Calculations on a surface Hf atom (bonded to 6 O, and to P of the adsorbate; 1.1 Å below the adsorbate-free surface's top heavy atom) beside intact adsorbed PH3 on clean (-111) face of HfO2 in the monoclinic phase (surface concentration Γ = 0.76 nm⁻²) with PBEsol ΔSCF on r2SCAN+rVV10 geometries (remark: its lab check passed, but had no case like this; its calibration, in a metal, may not carry over; less sure for a transition metal in a compound) yield a Hf 4f7/2 binding energy (referenced to the vacuum level of the adsorbate-free surface, calibrated to one measured line) of 21.43 eV.